First-principles data

formula, case, method, remark, transition state (TS) energy with the non-interacting neutral passivated defect and H2 gas molecule as the reference [eV]
"near-interface O dangling bond backed by a single Si, SiO2 on Si0.5Ge0.5(001) strained to Si", "5.3 Å into the amorphous SiO2 from interface 1, total charge 0, reaction: O-H + H′2 → O-H′ + HH′", HISS, one path at one site in one model; the same calculation in HSE06 missed its lab check, 3.14
a Ga dangling bond (backed by two As and one O) near the interface of Al2O3 on cation-terminated In0.5Ga0.5As(001), "0.5 Å into the In0.5Ga0.5As from interface 2, the lower cation-terminated (001) face of In0.5Ga0.5As against Al2O3, total charge 0, reaction: among the atoms of Ga-H + H′2, a step that breaks In-H and H-H and forms Ga-H, In-O and H-H", RPBE, one path at one site in one model; a more direct path may be much lower; not checked against measurements, 1.14